DFT results

Calculations on Mg substituting for Cu in monoclinic Cu$_2$GeSeTe$_2$ (Cm) (1-in-12 replacement) with HSE06 yield a computed largest gap near E$_F$ of 0.217 eV and a computed energy of the lowest unoccupied state relative to the highest occupied state of 0.000 eV.
With r2SCAN, we obtain for orthorhombic Sc$_2$Ru$_3$In (Cmmm) an a-axis length of 4.444 Å, a b-axis lattice constant of 13.52 Å and a lattice parameter c of 3.258 Å.
With rigid-ion Morse (force field), we obtain for monoclinic BaSr$_3$Sn$_2$O$_8$ (Cm) (remark: doubtful) a volume of 15 Å³/atom.
Calculations on a neutral Ni vacancy (next to 6 Ag and 6 Ni) in Ni7Ag2 (P-31m) (27-atom cell) with BEEF-vdW (remark: doubtful) yield a net μ$_{spin}$ per cell of 11.25 μB.
With PBEsol, we obtain for O substituting for F in Rb2NbF6 (P-3m1) (5.56% O) (remark: doubtful: it relaxed to a cell whose proportions differ from the given one's by over 8%) a density of states N(E) averaged over approximately E$_F$ ± 0.4 eV of 0.711 states/eV per atom.
With PBEsol+D3(BJ), we obtain for a neutral Sb-site vacancy (next to 4 Ga) in tetragonal Ga$_4$AlSb$_5$ (I-4) (30-atom simulation cell, with respect to the elemental phases) (remark: doubtful: it includes the strain energy of another functional's geometry) a defect formation energy of 3.3 eV.
Calculations on the (110) surface of Mg4Rh5Zn (P4/mmm) (8.7 Å film) with HSE06 yield a density of states N(E) averaged over approximately E$_F$ ± 0.2 eV of 0.350 states/eV per atom.
With vdW-DF-cx, we obtain for ZnAl2O4 spinel (Fd-3m) a computed largest gap near E$_F$ of 4.130 eV and a computed energy of the lowest unoccupied state relative to the highest occupied state of 4.130 eV.
Calculations on 4H-AgI with HSE06+D3 yield an electron effective mass m* of 0.25 m_e. Experiment gives AgI (phase not stated) an electron mass of 0.53 m_e (weighted average over directions).
Calculations on monoclinic PtSnS$_4$ (C2/m) with r²SCAN+D3(BJ) yield a volume of 21 Å³/atom.
With DD-r²SCANH, we obtain for a neutral Al-site vacancy (site 3 of 4) in orthorhombic InGa$_2$Al$_5$N$_8$ (Pmm2) (periodic cell with 32 atoms) (remark: doubtful: the moment doesn't fit the electron count, so bands are partly filled on this k-mesh) a computed largest gap near E$_F$ of 2.775 eV, a computed energy of the lowest unoccupied state relative to the highest occupied state of 0.000 eV, a net μ$_{spin}$ per cell of 2.5 μB and a highest spin moment of any atom of 0.413 μB.
Calculations on a (001)-oriented orthorhombic Ta$_3$Al surface (Cmcm) (4.7-Å-thick slab) with optB88-vdW yield a density of states N(E) averaged over approximately E$_F$ ± 0.2 eV of 1.240 states/eV per atom.
With HSE06, we obtain for Nb substituting for Ti (site 2 of 2) in tetragonal Ti$_2$MoAl$_5$ (P4/mmm) (1-in-8 replacement) an energy of substitution of 0.3 eV.
With MACE-MPA-0+D3(BJ) (machine-learned potential), we obtain for monoclinic CaMgO$_6$ (C2) an E$_{mix}$ (ref. CaO$_3$ and MgO$_3$, both Aea2) of 0.661 meV per atom.
With r²SCAN+SOC, we obtain for a (110)-oriented cubic LaYInGa surface (F-43m) (10.5-Å-thick slab) a specific surface energy of 0.9 J/m².
With r²SCAN+rVV10, we obtain for tetragonal Fe$_3$Co$_4$Si (I4/mmm) a density of states N(E) averaged over approximately E$_F$ ± 0.4 eV of 0.386 states/eV per atom, a spin polarisation in the vicinity of the Fermi level of -27.34 % and a highest spin moment of any atom of 3.149 μB.
With rVV10, we obtain for a freestanding sheet of monoclinic Hf$_2$SSe$_3$ (P2$_1$/m) (layer count 2) a cleavage energy of 0.4 J/m².
With r²SCAN+SOC, we obtain for a (001)-oriented surface of TlCO2H (Pnna, No. 52) (t_film = 8.7 Å) an ionization potential of 6.5 eV.
Calculations on a (100)-oriented monoclinic LiVF$_6$ surface (C2/m) (11.3-Å-thick slab) with HSE06 yield an E$_{vac}$ − E$_{CBM}$ of 6.7 eV.
With r²SCAN+SOC, we obtain for Ir substituting for Pd in Pd2In3 (P-3m1) (1 in 12) a density of states N(E) averaged over approximately E$_F$ ± 0.4 eV of 0.303 states/eV per atom.
With PBEsol, we obtain for a (10-10)-oriented rhombohedral W$_5$Mo$_3$ surface (R32) (8.2-Å-thick slab) a specific surface energy of 3.7 J/m².
Calculations on a (10-10)-oriented rhombohedral Mg$_4$Rh$_2$PtAu surface (R-3m) (6.4-Å-thick slab) with BEEF-vdW yield a computed energy gap of 0.0 eV.
With GAM, we obtain for a (110)-oriented tetragonal MgGa$_2$ surface (I4/mmm) (6.4-Å-thick slab) a specific surface energy of 0.7 J/m².
Calculations on SrRu2GeP (I4mm) with PET-MAD-S 1.6 (machine-learned potential) yield a formation energy from the elements of -0.8 eV/atom.